Task: estimate the rev-vdW-DF2 result for TaNBr2 adsorbed on N-terminated ε-TaN(10-11).
Answer: shortest Ta–N bond length between adsorbate and surface 2.26 Å, shortest tantalum-tantalum bond from adsorbate to surface 2.75 Å, shortest Br–Ta bond length between adsorbate and surface 2.68 Å, shortest N–Ta bond length between adsorbate and surface 2.05 Å, longest Ta-Br bond length in the adsorbate 2.61 Å and Ta–N bond length in the adsorbate 1.89 Å